Computed values

Task: estimate the ωB97M-V//r²SCAN+rVV10 result for the ligand transfer F* + AlCl(CH3)2 → Cl* + AlF(CH3)2, which hands Cl to a top Ga atom (originally bonded to 5 F) on fivefold-coordinated site on GaF3(01-12) (periodic surface cell, 2.01 nm² in area) (remark: not checked against measurements).
Answer: energy of the most strongly bound state found (relative to the separated reactants) -3.05 eV

Q: What does r²SCAN+rVV10 give for O-deficient, Ag-doped monoclinic Hf0.5Zr0.5O2 (P21/c), 6.25% of cation sites holding Ag and 4.69% of O sites empty for charge neutrality (zero pressure, one Hf15Zr15Ag2O61 SQS) (remark: not checked against measurements)?
A: The mean optical permittivity is 4.72.

Task: estimate the r²SCAN ΔSCF on r²SCAN+rVV10 geometries result for a surface O atom (bonded to 3 La, and to Si of the adsorbate; 0.5 Å above the adsorbate-free surface's top heavy atom) beside reacted SiHMe3 (split into C3H9Si (on O) and H (on La)) on bare hexagonal La2O3(0001) (coverage 0.83 per nm²) (remark: its lab check passed, but had no case like this; the substrate's O line converged slowly; other products may be lower).
Answer: initial-state part of the O 1s shift (relative to the substrate's own line) 1.14 eV

Q: What does LAK on r²SCAN geometries give for Zn2SnO4 (P4122) doped with Ce on 3.12% of the Zn sites (7.7×10²⁰ cm⁻³) (neutral dopant in a periodic supercell, site coordinated by 4 O, undoped r2SCAN lattice parameters, without SOC) (remark: not checked against measurements; the relaxation didn't fully converge)?
A: The share of the conduction band edge on Ce is 0.6 % and the spin splitting of the conduction band edge (minority minus majority) is 0.005 eV.

Q: What does TASK give for an O-vacancy–N complex near the interface of SiO2 on the basal polar faces of 4H-SiC (0.7 Å deep in amorphous SiO2 measured from interface 2, SiO2 on the (000-1) C face of 4H-SiC) (remark: one site in one model; the same calculation in HSE06 missed its lab check)?
A: The transition level above valence band of 4H-SiC (+1/0) is 0.26 eV and the transition level above valence band of 4H-SiC (0/-1) is 1.68 eV.

Q: What does RPBE//r²SCAN+rVV10 give for the etch step (*N)2(*NH)SiF + HF(g) + H2O(g) → (*N)(*NH)SiF2 + *NH + H2O(g) (HF breaking the Si-N back bond (to *N), with H2O as the proton's relay) on amorphous Si3N4 surface with 4.3 F/nm² and 4.3 NH/nm² (Si center, neighbors before reaction F (1.59 Å), N (1.69 Å), N (1.80 Å) and N (1.84 Å), scission of the 1.80 Å bond, 1.16 nm² cell) (remark: not checked against measurements; a better way to the gas may need less; a ligand bridges two atoms, which the equation doesn't show; its edge-sharing tetrahedra may be unusually reactive; one patch of a glass that a learned potential made; one site of one small amorphous model; the surface is metastable, as it has a lower form)?
A: The desorption energy of the gaseous product is 0.17 eV.

Task: estimate the r²SCAN on HSE06 geometries result for Au on the Mg site in MgO (charge 0, spin 1/2, about D4h symmetry, nucleus: Mg with 6 O at 2.04 to 2.11 Å, 4.24 Å from the atom with the most spin, mean of 4 alike) (remark: the isotropic part lacks core polarization).
Answer: isotropic ²⁵Mg hyperfine coupling a -3.25 MHz and axial ²⁵Mg hyperfine coupling b (A∥ = a + 2b) -0.48 MHz

Q: What does DFT-HSE06 give for Rh on the Mg site in ordered Mg0.25Zn0.75Se (space group P-43m, no. 215) (alloy with ordered site occupancies) (remark: less sure for a partly filled d or f shell; the host's gap may be too narrow)?
A: The transition level above valence band (+1/0) is 0.45 eV, the transition level below conduction band (+1/0) is 2.19 eV, the transition level above valence band (0/-1) is 2.07 eV and the transition level below conduction band (0/-1) is 0.57 eV.